DFT results

GGA-PBEsol predicts that ScAlPb4Nb2O12 (space group Amm2) (remark: doubtful: it includes the strain energy of another functional's geometry) has an energy of mixing from ScPb2NbO6 and AlPb2NbO6 in the Pmm2 structure of -10.38 meV/atom.